Computed values

formula & case & theory & remark & quadrupole coupling C_Q of ¹¹⁵In [MHz] & field-gradient asymmetry η \\
\hline
amorphous InGaZnO4 of low density (5.24 g/cm³) & In atom (bonded to 5 O and 1 H; to 6 O without the defect; 1.99 Å from the defect) at an O vacancy holding one H (charge -1; as H on metal; the missing O was bonded to 2 In and 2 Zn; nearest metals Zn at 2.1 Å, In at 2.2 Å, In at 2.3 Å, Zn at 2.3 Å and Ga at 3.4 Å) & DFT (r2SCAN) & such values missed their lab check, which had only other elements; a learned potential made the glass; it may ionize in a larger cell; metals trap two of the electrons, and in HSE06 such forms are almost never as stable as charge +1 & -170 & 0.43 \\